{"compound": "TDMAT on clean Pd(111)", "system": "molecular adsorption, coverage 0.95 nm⁻²", "method": "r2SCAN+rVV10", "shortest bond from adsorbate Ti to surface Pd [Å]": 2.76, "shortest bond from adsorbate N to surface Pd [Å]": 2.13, "largest change in Ti-N bond length on adsorption [Å]": 0.126, "largest change in C-N bond length on adsorption [Å]": 0.025, "largest change in C-H bond length on adsorption [Å]": -0.012}